Computed values

When SrPbCu4O6 (C2/m) is calculated with DFT-r2SCAN, the mass per unit volume is 6.626 g cm⁻³, the avg. NN distance rNN is 2.020 Å, the unit-cell parameter a is 7.849 Å, the lattice parameter b is 7.125 Å, the c lattice constant is 6.105 Å and the angle β between the conventional lattice vectors a and c is 108.8 degrees.